We ran PBEsol+D3 on BeBrCl (Ima2, #46) and found that its ΔE_mix vs. Ibam BeCl2 and Ibam BeBr2 is 2.738 meV atom⁻¹.

When Be2BrCl3 (Cm, #8) is calculated with LDA (remark: doubtful: it includes the strain energy of another functional's geometry), the ΔE_mix vs. Ibam BeCl2 and Ibam BeBr2 is 4.879 meV atom⁻¹.